First-principles data

Compound  Case  Functional  Average Z*_Born(Sc) [e]  Average Z*_Born(Zr) [e]  Average Z*_Born(O) [e]
Sc-doped monoclinic ZrO2 (P21/c) with 6.25% of cation sites doped, charge-compensating O vacancies on 1.56% of O sites and uncompensated O vacancies on a further 1.56%  σ = 0, single SQS configuration, Zr30Sc2O62  r2SCAN+rVV10  3.97  5.21  -2.65